Calculated properties

germanium monohydride (GeH) (R-3m, No. 166) by r²SCAN+D3(BJ) => volume 16.4 Å3/atom
LiGeP2 (I-42d, No. 122) by HSE06 => volume 20.5 Å3/atom